Formula, Symmetry, System, Method, Remark, Total magnetic moment per cell [μB], Maximum local spin moment [μB]
SnCuCoTi, "F4̄3m, #216", "bismuth atom occupying a tin lattice site, 1 out of 8", GGA-PBEsol, -, 0.972, 0.199
AlBrI₂, "Cm, #8", "neutral native aluminum interstitial, 36 atoms/cell", DFT-LDA, "doubtful: the moment doesn't fit the electron count, so bands are partly filled on this k-mesh", 0.896, 0.260
strontium scandate, "Cmcm, #63", "lead atom occupying a scandium lattice site, 1 out of 12", r2SCAN+rVV10, -, 1, 0.187
SnMgO₂, "Ama2, #40", "nitrogen atom occupying an oxygen lattice site (next to 1 Mg and 3 Sn), 1 out of 16", r²SCAN, -, 1, 0.272